Calculated properties

Crystal & System & Method & Remark & Gibbs free energy of the reactant complex relative to the separated reactants at 25 °C [kJ/mol] & Gibbs energy of activation Δ‡G for TS1 measured from the isolated reactants (formation of the Si-O bond, 25 °C) [kJ/mol] & Free energy of intermediate 1 (adduct) at 25 °C with respect to the separated reactants [kJ/mol] & Gibbs energy change from the separated reactants to transition state 2 (Si–Si bond scission) at 25 °C [kJ/mol] & ΔG of the second intermediate vs. separated reactants (bond broken, new group bound to the center, 25 °C) [kJ/mol] & G(TS3, H transfer) − G(isolated reactants) at 25 °C [kJ/mol] \\
\hline
the aqueous cleavage of the Si-Si bond of Si(SiH3)(OH)2-SiH3 (a cluster model of silicon) by OH⁻ & no further explicit waters, etchant at 1 mol/L, associative path & ωB97M-V/SMD//B3LYP-D4 & this method missed its lab check; with so few waters the separated reactants lie too high, so the etchant seems too reactive & -55.5 & -3.3 & -46.4 & -46.3 & -77.5 & -70.7 \\